Simulation summary

We ran r2SCAN on the P63mc phase of GaN incorporating 2.7×10²¹ Ge atoms per cm³ in place of 6.25% of its N atoms (periodically doped with neutral impurities, r2SCAN cell parameters from before doping, excluding SOC) (remark: not checked against measurements; the valence band edge is ill-defined) and found that its calculated mean energy of the lowest majority-spin impurity band in the gap (above the valence band edge) is 0.12 eV, its calculated bottom of the lowest majority-spin impurity band in the gap (above the valence band edge) is -0.53 eV, its calculated top of the lowest majority-spin impurity band in the gap (above the valence band edge) is 0.66 eV, its filling of the lowest majority-spin impurity band in the gap is 100 %, its share on Ge of the lowest majority-spin impurity band in the gap is 28 % and its share on Ge's neighbors of the lowest majority-spin impurity band in the gap is 30 %.